PET-OMat-S (machine-learned potential) run on TiAl₄(001) (space group Immm), t_film = 14.0 Å finished: surface energy = 1.4 J/m2
rev-vdW-DF2 run on Nb₂CP MAX phase(112̄0), t_film = 6.5 Å (remark: doubtful: it includes the strain energy of another functional's geometry) finished: surface energy = 2.8 J/m2
DFT (PBE) run on Nb2CN (space group P3m1), (11-20) surface, 9.9 Å film finished: mean distance to the nearest neighbour = 2.023 Å, distance between the film's outermost nuclei = 8.304 Å, shortest distance between two atoms = 1.980 Å
DFT (PBE) run on Cu₃AgO₂ (space group R3̄m) (remark: doubtful) finished: static permittivity = 11
PBEsol+D3 run on InGaSe2 (space group P3m1), sheet, 2 layers finished: ionization energy = 5.7 eV
DFT (PBE) run on Li₃AgCl₃Br(100) (space group I4mm), t_film = 7.8 Å finished: ionization energy = 5.9 eV
r2SCAN+SOC run on VW₂Ge₃Si₃ (space group Cm), As substituting for Si (next to 2 Ge, 3 Si, 2 V and 3 W), 1 out of 9 finished: density of states within about 0.4 eV of the Fermi level = 0.256 states/eV per atom
PET-OMat-S (machine-learned potential) run on B1 chromium(III) nitride (remark: not the ground state) finished: energy of formation = -0.4 eV/atom; vs experimental value: formation enthalpy -29.8 kcal/mol (298 K)